- scandium beryllium silicide (Sc3Be2Si4) [C2/m]: r2SCAN meta-GGA product of λ and the phonons' mean square energy in r2SCAN, with any correction for spin-orbit coupling 316 meV², logarithmic mean energy of the phonons that couple in r2SCAN, with any correction for spin-orbit coupling 30.6 meV
- Cu5Si [P-62m]: r2SCAN meta-GGA product of λ and the phonons' mean square energy in r2SCAN, with any correction for spin-orbit coupling 156 meV², logarithmic mean energy of the phonons that couple in r2SCAN, with any correction for spin-orbit coupling 16.9 meV
- praseodymium palladium phosphide (Pr2Pd4P3) [I-4m2]: r2SCAN meta-GGA product of λ and the phonons' mean square energy in r2SCAN, with any correction for spin-orbit coupling 80 meV², logarithmic mean energy of the phonons that couple in r2SCAN, with any correction for spin-orbit coupling 12.9 meV, depairing current density without defects 0.00 MA/cm²
- Y2GeSe [R-3m]: r2SCAN meta-GGA product of λ and the phonons' mean square energy in r2SCAN, with any correction for spin-orbit coupling 49 meV², logarithmic mean energy of the phonons that couple in r2SCAN, with any correction for spin-orbit coupling 17.9 meV
- Sc3Se2S2 [C2/m]: r2SCAN meta-GGA product of λ and the phonons' mean square energy in r2SCAN, with any correction for spin-orbit coupling 153 meV², logarithmic mean energy of the phonons that couple in r2SCAN, with any correction for spin-orbit coupling 22.3 meV, thermodynamic critical field at 0 K 0 mT
- scandium germanide (ScGe) [Cmcm]: r2SCAN meta-GGA product of λ and the phonons' mean square energy in r2SCAN, with any correction for spin-orbit coupling 141 meV², logarithmic mean energy of the phonons that couple in r2SCAN, with any correction for spin-orbit coupling 19.9 meV
- titanium niobium carbide (Ti5NbC5) [C2/m]: r2SCAN meta-GGA product of λ and the phonons' mean square energy in r2SCAN, with any correction for spin-orbit coupling 839 meV², logarithmic mean energy of the phonons that couple in r2SCAN, with any correction for spin-orbit coupling 42.3 meV, thermodynamic critical field at 0 K 0 mT
- La3As2Se [Immm]: r2SCAN meta-GGA product of λ and the phonons' mean square energy in r2SCAN, with any correction for spin-orbit coupling 57 meV², logarithmic mean energy of the phonons that couple 15.7 meV
- Li3Ba2AgBi4 [P-4m2]: Eliashberg theory (on r2SCAN's linear response, with PBEsol's spin-orbit correction) product of λ and the phonons' mean square energy in r2SCAN, with any correction for spin-orbit coupling 77 meV², logarithmic mean energy of the phonons that couple in r2SCAN, with any correction for spin-orbit coupling 7.9 meV
- thorium lead carbide (Th2PbC) [R-3m]: Eliashberg theory (on r2SCAN's linear response, with PBEsol's spin-orbit correction) product of λ and the phonons' mean square energy in r2SCAN, with any correction for spin-orbit coupling 243 meV², logarithmic mean energy of the phonons that couple in r2SCAN, with any correction for spin-orbit coupling 8.0 meV
- Cs-Tl-Sn compound CsTl3Sn [Cmcm]: Eliashberg theory (on r2SCAN's linear response, with PBEsol's spin-orbit correction) product of λ and the phonons' mean square energy in r2SCAN, with any correction for spin-orbit coupling 23 meV², logarithmic mean energy of the phonons that couple in r2SCAN, with any correction for spin-orbit coupling 5.1 meV
- cobalt nickel silicide (CoNiSi4) [P4/mmm]: r2SCAN meta-GGA product of λ and the phonons' mean square energy in r2SCAN, with any correction for spin-orbit coupling 291 meV², logarithmic mean energy of the phonons that couple 29.3 meV
- WMo8 [I4/mmm]: Eliashberg theory (on r2SCAN's linear response, with PBEsol's spin-orbit correction) product of λ and the phonons' mean square energy in r2SCAN, with any correction for spin-orbit coupling 226 meV², logarithmic mean energy of the phonons that couple in r2SCAN, with any correction for spin-orbit coupling 22.7 meV
- La-Zn-Al compound LaZnAl3 [I4mm]: r2SCAN meta-GGA product of λ and the phonons' mean square energy in r2SCAN, with any correction for spin-orbit coupling 129 meV², logarithmic mean energy of the phonons that couple 17.3 meV
- palladium zinc sulfide (Pd5ZnS) [P4/mmm]: r2SCAN meta-GGA product of λ and the phonons' mean square energy in r2SCAN, with any correction for spin-orbit coupling 94 meV², logarithmic mean energy of the phonons that couple 12.2 meV
- CO5Sc5 [C2/m]: r2SCAN meta-GGA product of λ and the phonons' mean square energy in r2SCAN, with any correction for spin-orbit coupling 593 meV², logarithmic mean energy of the phonons that couple 41.9 meV
- Sc4ZnAl3 [R-3m]: r2SCAN meta-GGA product of λ and the phonons' mean square energy in r2SCAN, with any correction for spin-orbit coupling 101 meV², logarithmic mean energy of the phonons that couple in r2SCAN, with any correction for spin-orbit coupling 19.3 meV
- Ca-Zn-Al compound Ca2Zn3Al6 [P-62m]: r2SCAN meta-GGA product of λ and the phonons' mean square energy in r2SCAN, with any correction for spin-orbit coupling 197 meV², logarithmic mean energy of the phonons that couple in r2SCAN, with any correction for spin-orbit coupling 21.1 meV
- Mg6Pd [Cmcm]: r2SCAN meta-GGA product of λ and the phonons' mean square energy in r2SCAN, with any correction for spin-orbit coupling 112 meV², logarithmic mean energy of the phonons that couple in r2SCAN, with any correction for spin-orbit coupling 16.5 meV
- Ba-Zn-Ga compound Ba3ZnGa [Cmcm]: r2SCAN meta-GGA product of λ and the phonons' mean square energy in r2SCAN, with any correction for spin-orbit coupling 26 meV², logarithmic mean energy of the phonons that couple in r2SCAN, with any correction for spin-orbit coupling 7.3 meV
- zirconium titanium carbide (Zr2TiC3) [P-3m1]: r2SCAN meta-GGA product of λ and the phonons' mean square energy in r2SCAN, with any correction for spin-orbit coupling 560 meV², logarithmic mean energy of the phonons that couple in r2SCAN, with any correction for spin-orbit coupling 41.8 meV
- CN2Sc6 [C2/m]: r2SCAN meta-GGA product of λ and the phonons' mean square energy in r2SCAN, with any correction for spin-orbit coupling 372 meV², logarithmic mean energy of the phonons that couple in r2SCAN, with any correction for spin-orbit coupling 33.3 meV
- Sc-Ag compound ScAg5 [P-62m]: r2SCAN meta-GGA product of λ and the phonons' mean square energy in r2SCAN, with any correction for spin-orbit coupling 81 meV², logarithmic mean energy of the phonons that couple 11.8 meV
- tetradymite-type Hf2PTe2: Eliashberg theory (on r2SCAN's linear response, with PBEsol's spin-orbit correction) product of λ and the phonons' mean square energy in r2SCAN, with any correction for spin-orbit coupling 128 meV², logarithmic mean energy of the phonons that couple 12.7 meV